DFT results

Within HSE, a neutral Ir vacancy in Mg6Ir (Cmcm) (42-atom cell) is found to have a density of states within about 0.4 eV of the Fermi energy of 0.360 states/eV per atom.
Within GGA-PBEsol, tetragonal HfPd2Cu (P4/mmm) (remark: without LO-TO splitting) is found to have an ω_max(Γ) of 220 cm⁻¹.
Neutral silver on the scandium site (next to 4 Ag, 3 Al, 1 In and 6 Sc) in rhombohedral Sc4Ag2InAl (R-3m) (supercell of 32 atoms) was studied in GGA-PBEsol, where its density of states within about 0.4 eV of the Fermi energy equals 0.833 states/eV per atom.
hexagonal YAgAl (P-62m) was studied in PET-MAD-S 1.6 (machine-learned potential) (remark: without LO-TO splitting), where its ω_max(Γ) equals 244 cm⁻¹.